DFT results

Formula & Space group & Theory & Volume [Å3/atom] \\
\hline
Br₆CaMn & No. 5 & r2SCAN+rVV10 & 30.2 \\